DFT results

crystal, space group, case, theory, "near-Fermi-level density of states (DOS, window half-width ≈ 0.2 eV) [states/eV per atom]"
Ta5W, P4/mmm, "(101) surface, 12.4 Å film", WC, 1.102
rhombohedral zirconium niobium nitride Zr₃NbN₄(11-20) surface, R-3m, 8.0 Å film, optB88-vdW, 0.542
BaSrRhO3, C2/m, "(100) surface, 6.5 Å film", r2SCAN+D3(BJ), 0.376
hexagonal PdTe(11-20) surface, -, 12.5 Å film, HSE06, 0.347